DFT results

Calculations on vanadium incorporated on the Zr sublattice in a sheet of Hf2ZrS4Se2 (substitution level 1/4) with DFT (PBEsol) yield an electron affinity χ of 5.73 eV. With SCAN+rVV10, we obtain for a (001)-oriented surface of orthorhombic barium antimonide (Ba5Sb4) (Cmce) (18.0 Å thick film) an electron affinity χ of 1.85 eV. Calculations on a (11-20)-oriented surface of hexagonal barium calcium sulfide (BaCaS2) (P63/mmc) (4.2 Å thick film) with DFT-LDA yield an electron affinity χ of 1.14 eV. With DFT-LDA, we obtain for a 2D sheet of monoclinic In2Po5 (C2/m) (2-layer) an electron affinity χ of 4.07 eV. Calculations on a (010)-oriented surface of monoclinic yttrium molybdenum nitride (YMoN3) (P21/m) (7.3 Å thick film) with HISS yield an electron affinity χ of 2.42 eV. Calculations on the (11-20) surface of CdInAsS (R3m) (8.5 Å film) with EV93 yield an electron affinity χ of 3.52 eV. Calculations on the trigonal GaAl3AsSb3(11-20) surface (P3m1) (8.5 Å thick film) with DFT (PBEsol) yield an electron affinity χ of 3.93 eV. With HSE06 hybrid DFT, we obtain for the monoclinic In2Al3P2As3(100) surface (C2) (18.2 Å thick film) an electron affinity χ of 3.19 eV. With HSE06 hybrid DFT, we obtain for a (010)-oriented surface of monoclinic cesium cobalt oxide (CsCo3O6) (C2/m) (8.4 Å thick film) an electron affinity χ of 4.71 eV. With optB88-vdW, we obtain for the monoclinic RbGeF2Cl(010) surface (P21/m) (12.0 Å thick film) an electron affinity χ of 2.34 eV. Calculations on a film with its surfaces parallel to the (001) planes of iridium bismuth oxide (IrBiO4) (about 7 Å thick, orientation given in the ordered crystal's axes, with arsenic in place of the outermost bismuth) with HSE06 hybrid DFT yield an electron affinity χ of 6.11 eV. With DFT-LDA, we obtain for the trigonal Cs3F2Cl(10-10) surface (P-3m1) (11.4 Å thick film) an electron affinity χ of 1.67 eV. Calculations on a (010)-oriented surface of triclinic barium selenide (Ba2Se3) (P-1) (9.8 Å thick film) with HSE06 hybrid DFT yield an electron affinity χ of 1.67 eV. Calculations on the (100) surface of CsKPdH4 (I-4m2) (9.1 Å film) with DFT (PBEsol) yield an electron affinity χ of 1.87 eV. Calculations on a (010)-oriented surface of monoclinic gold gallium sulfide (AuGaS2) (Cc) (12.6 Å thick film) with HSE06 hybrid DFT yield an electron affinity χ of 3.73 eV. Calculations on a (010)-oriented surface of orthorhombic yttrium scandium indium nitride (Y3Sc2InN6) (Cmmm) (21.3 Å thick film) with HSEsol yield an electron affinity χ of 2.71 eV. Calculations on the (010) surface of CdZn4Te5 (Cm) (8.7 Å film) with DFT (PBEsol) yield an electron affinity χ of 3.46 eV. With AM05, we obtain for the (100) surface of BiVO4 (C2) (9.5 Å film) an electron affinity χ of 4.61 eV. Calculations on the monoclinic Al3BNP3(010) surface (Cm) (8.7 Å thick film) with r2SCAN meta-GGA yield an electron affinity χ of 4.32 eV. With r2SCAN meta-GGA, we obtain for a (11-20)-oriented surface of trigonal cesium rubidium platinum carbide (CsRbPtC2) (P3m1) (5.5 Å thick film) an electron affinity χ of 0.34 eV. As measured, Al2O3 (amorphous) has an electron affinity of 3 eV. With HSE12s, we obtain for the (010) surface of Al2O3 (P21/c) (18.0 Å film) an electron affinity χ of 3.53 eV. Calculations on the monoclinic Ba2CuP2O8(001) surface (C2/m) (19.8 Å thick film) with r2SCAN meta-GGA (remark: not the ground state) yield an electron affinity χ of 4.12 eV. With HISS+SOC, we obtain for the orthorhombic HfTi2SiO8(100) surface (Cmm2) (9.6 Å thick film) an electron affinity χ of 5.58 eV. With TM, we obtain for Cl substituting for S (next to 1 Re and 2 W) in a sheet of TaWReS6 (1 in 30) (remark: doubtful) an electron affinity χ of 4.46 eV. With r²SCAN+D3(BJ), we obtain for a 2D sheet of orthorhombic ZrSnS2Se2 (Pmn21) (2-layer) an electron affinity χ of 6.16 eV. With DFT (PBEsol), we obtain for the (11-20) surface of FrOsF6 (R-3) (12.1 Å film) an electron affinity χ of 5.49 eV. Calculations on a (010)-oriented surface of orthorhombic indium vanadium oxide (In2VO5) (Cmcm) (10.7 Å thick film) with HISS (remark: doubtful) yield an electron affinity χ of 5.23 eV. With TASK, we obtain for a 2D sheet of monoclinic hafnium zirconium selenide (Hf2Zr3Se10) (C2/m) (1-layer) an electron affinity χ of 4.75 eV. With r²SCAN+D3(BJ)-ATM, we obtain for a (010)-oriented surface of monoclinic cesium rhodium oxide (Cs4RhO4) (C2/m) (13.2 Å thick film) an electron affinity χ of 2.71 eV. Calculations on the (010) surface of SrTaF7 (P21/m) (7.2 Å film) with r2SCAN meta-GGA yield an electron affinity χ of 3.33 eV. Calculations on the (11-20) surface of CaSn2Te3 (P-3m1) (6.7 Å film) with HSE06 hybrid DFT yield an electron affinity χ of 3.93 eV. With DFT (PBEsol), we obtain for the (001) surface of KAl2NbO6 (C2/c) (5.7 Å film) an electron affinity χ of 2.12 eV.